Computed values

- pristine (100) surface of TiN, (1,3-cyclohexadiene)(p-cymene)ruthenium adsorbed on a full inhibitor layer of butanethiol (bound by BuSH → C4H9S* + ½ H2; 5.6 per nm²), surface cell area 1.78 nm²: rev-vdW-DF2//r²SCAN+rVV10 (remark: not checked against measurements; its electronic state is in doubt; the reference layer relaxed to a lower form) energy of molecular adsorption, with negative values meaning bound -0.49 eV
- clean molybdenum (110) surface, reaction MoO2Cl2 → MoO2Cl2* (between the inhibitors) at a full inhibitor layer of CF3C2H4SH (bound by CF3C2H4SH → C3H4SF3* + ½ H2; 5.9 per nm²), less one molecule per cell,, surface cell area 1.54 nm²: r²SCAN+rVV10 (remark: not checked against measurements; the reference layer relaxed to a lower form) reaction energy to the adsorbed products, relative to the separated reactants -2.92 eV